{"compound": "wurtzite gallium mononitride", "space_group": "No. 186", "system": "W atom occupying a Ga lattice site, charge +2, spin 1/2, about Cs symmetry, nucleus: Ga with 4 N at 1.92 to 2.00 Å, 3.27 Å from the atom with the most spin, mean of 2 alike", "method": "HSE06", "remark": "the isotropic part lacks core polarization", "smallest-magnitude principal value of the ⁶⁹Ga hyperfine tensor [MHz]": 99.7, "⁶⁹Ga principal hyperfine coupling constant (second largest in magnitude) [MHz]": 100, "gallium-69 hyperfine parameter along the principal axis of strongest coupling [MHz]": 120}